r2SCAN+rVV10 predicts that the etch step (*Ge)2SiF2 + F2(g) → (*Ge)SiF3 + *GeF (F2 breaking the Si-Ge back bond; once the site has reacted with 1 F2; Ge in place of three of the site's Si neighbours) on silicon (100)-(2×1) with a single fluorine on each dimer atom (1.18 nm² cell) (remark: not checked against measurements) has a ΔE (separated reactants → product, best site) of -7.23 eV.